Within DFT-LDA, a (112̄0)-oriented surface of ClF₂K (R3̄m) (film thickness 6.5 Å) (remark: doubtful: it includes the strain energy of another functional's geometry) is found to have a surface energy σ of 0.20 J m⁻². Within DFT-LDA, a (1 0 0)-oriented surface of Ag₈Sb (I4/mmm) (film thickness 13.0 Å) is found to have a D(E) averaged from about 0.2 eV below to about 0.2 eV above E_F of 0.341 states/eV per atom. A neutral Se-on-S antisite defect in Pt₂S₂Se₄Ti (P3̄m1) (36-atom cell, μ_i = μ_i(pure element)) was studied in r2SCAN meta-GGA (remark: doubtful: it includes the strain energy of another functional's geometry), where its defect formation energy equals 0.25 eV. Within r2SCAN meta-GGA, a neutral Cu-on-W antisite defect (14-fold site) in Al₄CuRuW₂ (Pmm2) (32-atom cell, μ_i = μ_i(pure element)) is found to have a defect formation energy of -0.37 eV.